According to HSE06, BePbSi$_2$O$_6$ (space group C2/c) has a computed direct band gap of 4.88 eV, a computed band gap including spin-orbit coupling of 4.61 eV and a computed direct band gap with SOC of 4.61 eV. At the r²SCAN level, AuTbGe (space group P6$_3$mc) shows an electric field gradient V$_{zz}$ at Ge of 3.20 ×10²¹ V/m², an asymmetry parameter η of the Ge EFG tensor of 0.00, an abs(C$_Q$) for Ge of 15.2 MHz and a highest ν$_{NQR}$(Ge) of 2.53 MHz. At the r²SCAN level, Rh$_{12}$La$_2$Si$_7$ (space group P$\bar{6}$) shows a La 5d orbital occupancy per atom of 2.2, a band center ε_5d − E$_F$ of occupied La states of -3.00 eV, a La 4f orbital occupancy per atom of 0.2, a band center ε_4f − E$_F$ of occupied La states of -2.08 eV, a Rh 4d orbital occupancy per atom of 8.4 and a band center ε_4d − E$_F$ of occupied Rh states of -2.88 eV. At the r²SCAN level, Zn$_5$Au$_5$Ba$_2$ (space group Amm2) shows a DOS at E$_F$ with SOC of 0.40 per eV per atom. At the r²SCAN level, PrNi2Ge2 (space group I4/mmm) shows a Ge 4p orbital occupancy per atom of 3.0 and a band center ε_4p − E$_F$ of occupied Ge states of -3.25 eV. According to r²SCAN, UMg$_2$Ag$_3$Se$_6$ (space group C2/m) has a ΔE$_{hull}$ of 24 meV atom⁻¹, a crystal binding energy relative to isolated atoms of 3.64 eV atom⁻¹, a density of 6.73 g/cc and a formation energy per atom including spin-orbit coupling of -0.925 eV atom⁻¹. At the r2SCAN+rVV10 shifted to the HSE06 gap level, Cs4Ag2BiSb (space group Amm2) shows a zero-frequency electronic refractive index of 2.67, an electronic dielectric constant of 7.14, a n at 589 nm of 3.81, a Δn(λ → ∞) of 0.411, a birefringence at a wavelength of 589 nm of 1.438 and an energy at which direct absorption first reaches 1 per micrometre of 1.88 eV. According to r²SCAN, X2-lutetium monosilicate (space group C2/c) has a ΔE(VB1–VB2) of 0.16 eV.